ωB97M-V//r2SCAN+rVV10 predicts that HBr adsorbed on amorphous Si3N4 with 4.3 F and 4.3 NH per nm² (coverage 0.86 per nm², reacted: split into Br (unbound) and H (on N), 1 Br-H bond opened) (remark: not checked against measurements; one small patch, and a learned potential made the glass; the surface is metastable, as it has a lower form; other products may be lower) has an E_ads for reactive adsorption from the gas phase (negative if exothermic) of -0.47 eV.